DFT results

Crystal & Case & Theory & Lowest Wiberg bond index (WBI) among the Ta–carboxyl O bonds & Highest Wiberg bond index for coordination of the ligand's carboxyl oxygen to tantalum & min. Ta–O(hydroxo) Wiberg bond order (WBO) & Largest Ta–hydroxide Wiberg bond order \\
\hline
[Ta(C3H2O4)(C3H3O4)(OH)3]- (solvent: water) & distorted octahedral, singlet, ligand bound by 3 carboxyl O, protonated at carboxyl O; ligand, in any protonation state: malonate & ωB97M-V/SMD//B3LYP-D4 with no outer waters & 0.37 & 0.58 & 0.96 & 0.98 \\